DFT results

interstitial O near the interface of amorphous SiO2 on amorphous InGaZnO4 (model 2), 1.9 Å from interface 2 in a-SiO2, bonded to 1 O for q = +1 and to 1 In + 1 Si for q = -2 by r2SCAN meta-GGA (remark: one site in one model; shallow levels aren't counted; includes a wider rearrangement of the stack; the defect moves or rebonds away from this site) => q(EF = E_VBM), a-InGaZnO4 1 e, thermodynamically stable charge state for EF at the a-InGaZnO4 CBM -2 e
V_Al near the a-Al2O3/a-InGaZnO4 interface, 1.8 Å from interface 1 on the amorphous Al2O3 side by r2SCAN meta-GGA (remark: one site in one model; shallow levels aren't counted; includes a wider rearrangement of the stack) => q(EF = E_VBM), a-InGaZnO4 0.00 e, thermodynamically stable charge state for EF at the a-InGaZnO4 CBM -3 e